{"formula": "Al5PAsSb3", "sg": "Imm2", "xc": "PET-MAD-S 1.6 (machine-learned potential)", "volume [Å³/atom]": 26}
{"formula": "Ba3Sc2Bi4", "sg": "C2/m", "case": "(010) surface, 9.9 Å film", "xc": "DFT (PBEsol)", "surface energy [J/m2]": 0.7}
{"formula": "MgHg2ZnS4", "sg": "P3m1", "xc": "r2SCAN+rVV10", "formation energy [eV/atom]": -0.8}
{"formula": "Ti2SnN", "sg": "P63/mmc", "case": "(11-20) slab, 4.7 Å film", "xc": "r2SCAN meta-GGA", "work function [eV]": 3.4}
{"formula": "Sc2Cu2Bi", "sg": "P4/mbm", "case": "neutral Sc-on-Bi antisite defect, 30-atom cell", "xc": "r2SCAN meta-GGA", "density of states within about 0.4 eV of the Fermi level [states/eV per atom]": 0.594}
{"formula": "HgBiAs", "sg": "R3m", "case": "(11-20) slab, 8.0 Å film", "xc": "DFT (PBEsol)", "ionization energy [eV]": 4.4}
{"formula": "VNi3", "sg": "P63/mmc", "xc": "DFT (PBEsol)", "elastic constant C33 [GPa]": 438.9, "elastic constant C44 [GPa]": 75.64, "Poisson's ratio (Hill average)": 0.308, "longitudinal speed of sound in a polycrystal [km/s]": 6.630, "transverse speed of sound in a polycrystal [km/s]": 3.494, "elastic Debye temperature [K]": 526.6}
{"formula": "Zr4NbZn5", "sg": "P4/mmm", "case": "neutral vacant Zn site (site 2 of 3), 40-atom cell, from the pure elements", "xc": "r2SCAN+SOC", "remark": "doubtful: it includes the strain energy of another functional's geometry", "formation energy [eV]": 1.6}
{"formula": "Y2Au2Zn3", "sg": "C2/m", "xc": "PET-MAD-S 1.6 (machine-learned potential)", "shear modulus (Hill average) [GPa]": 31.32, "Young's modulus (Hill average) [GPa]": 83.94, "Poisson's ratio (Hill average)": 0.340, "longitudinal speed of sound in a polycrystal [km/s]": 3.729, "transverse speed of sound in a polycrystal [km/s]": 1.835, "elastic Debye temperature [K]": 227.6}
{"formula": "YAgAl", "sg": "P-6m2", "case": "neutral Y-on-Ag antisite defect, 36-atom cell", "xc": "OFR2", "density of states within about 0.4 eV of the Fermi level [states/eV per atom]": 0.607}
{"formula": "HfGeO4", "sg": "P4/nbm", "case": "neutral vacant O site, 48-atom cell, from the pure elements", "xc": "DFT (PBEsol)", "formation energy [eV]": 4.2}
{"formula": "Nb2PdSi2", "sg": "P4/mbm", "case": "(100) slab, 12.8 Å film", "xc": "rev-vdW-DF2", "work function [eV]": 4.0}
{"formula": "Cu2Te", "sg": "Cmcm", "case": "neutral vacant Cu site (10-fold site), 36-atom cell", "xc": "PBEsol+D3", "density of states within about 0.4 eV of the Fermi level [states/eV per atom]": 0.403}
{"formula": "Zr3Co4Ge2Si2", "sg": "Immm", "xc": "DFT-LDA", "density of states within about 0.4 eV of the Fermi level [states/eV per atom]": 0.714}
{"formula": "Pb8S3SeTe4", "sg": "R-3m", "case": "neutral vacant Te site (site 2 of 2), 32-atom cell", "xc": "r2SCAN meta-GGA", "mean outward shift of the defect site's first shell of neighbours [Å]": -0.120, "largest shift of a host atom [Å]": 0.135}
{"formula": "HfZrTaSi6", "sg": "P2", "case": "neutral vacant Hf site, 36-atom cell", "xc": "DFT (PBEsol)", "density of states within about 0.4 eV of the Fermi level [states/eV per atom]": 0.343}